DFT results

| formula | case | theory | remark | binding energy E_b of the iridium 4f7/2 level with respect to the Fermi energy after calibration to one experimental line [eV] | E_B(Ir 4f7/2) − E_B(substrate Ir 4f7/2) [eV] | Ir 4f7/2 CLS in the initial-state approximation, relative to the substrate peak [eV] | final-state term of ΔE_B(Ir 4f7/2) relative to the substrate peak [eV] |
|---|---|---|---|---|---|---|---|
| clean Ir(111) surface | surface Ir atom (bonded to 9 Ir, and to S of the adsorbate; 0.1 Å above the adsorbate-free surface's top heavy atom) beside intact adsorbed EtSH, at a coverage of 0.98/nm² | r²SCAN ΔSCF on r²SCAN+rVV10 geometries | its lab check passed, but had no case like this | 60.69 | -0.12 | -0.29 | 0.17 |